First-principles data

Crystal, Space group, System, Method, Remark, Formation energy E_f [eV]
Au2PtIrBa6, R3, "neutral barium vacancy (site 1 of 2), 30-atom supercell, referenced to the pure elements", DFT (PBEsol), -, 2.32
Ti3Nb2, I4/mmm, "neutral Nb vacancy, 25-atom cell, Nb-rich", hybrid DFT (HSE06), doubtful: it includes the strain energy of another functional's geometry, 0.72
Co2HfP2, P-3m1, "neutral nitrogen interstitial defect, 30-atom supercell, referenced to the pure elements", OFR2, doubtful: it includes the strain energy of another functional's geometry, 0.88
AuCu2GaS4, I-42m, "neutral S interstitial, 32-atom cell, from the pure elements", MACE-MPA-0 (machine-learned potential), -, 1.15